Calculated properties

* (0 0 1) tetragonal Zr4BN surface [P4_122]: r²SCAN surface energy 1.75 J/m2
* orthorhombic AlIn2Mg3P3Se3 [Pmn2_1], carriers: holes: HSE06 with spin-orbit coupling where it matters, at 300 K density-of-states mass of the holes in HSE06 1.49 mₑ
* Pb3Zr12O10 [Fm-3m]: a learned potential, on slabs that it relaxed and DFT didn't mean surface energy of the equilibrium shape, from slabs that a learned potential relaxed and DFT didn't 1.42 J/m², share of the equilibrium shape on its main form of face, from slabs that a learned potential relaxed and DFT didn't 50 %, flatness of the equilibrium shape, from slabs that a learned potential relaxed and DFT didn't 1, elongation of the equilibrium shape, from slabs that a learned potential relaxed and DFT didn't 1, sphericity of the equilibrium shape, from slabs that a learned potential relaxed and DFT didn't 0.95
* α-WC, neutral missing W atom (v_{W}): r2SCAN with the RPA's correction energy of a vacancy of the least electronegative element with the RPA's correction 6.90 eV
* tetragonal Ti3Bi4O12: derived from a search for surface states (r2SCAN) (remark: a learned potential puts a cut that couldn't be used 0.13 J/m² lower; the crystal distorts in a learned potential) share of the crystal's semilocal gap that the face keeps 100 %
* orthorhombic AuYO3 [Pbcm]: r²SCAN magnetic moment 0.00 μB/atom
* Ba4CuZn3Si19 [R3c]: r²SCAN density 3.93 g/cm³, energy above competing phases 28 meV/atom, cohesive energy 4.13 eV/atom, states at Fermi level 0.31 per eV per atom
* tetragonal Cd2HgMgSe4 [I-42m]: HSE06 with spin-orbit coupling theoretical band gap 1.48 eV
* triclinic Hf4Lu4K3CsO16 [P-1]: r²SCAN formation energy -3.30 eV/atom
* hexagonal CdHSF [P6_3mc]: r2SCAN+rVV10 magnetic moment 0.00 μB/atom
* Ga2AlP3 [P3m1], (01-18) surface: r²SCAN surface energy 0.96 J/m2
* LiCuGaAlS4 [I-4], P on S's site: r2SCAN+rVV10 room-temperature width of the acceptor's emission band 0.31 eV, defect's Huang-Rhys factor 6.7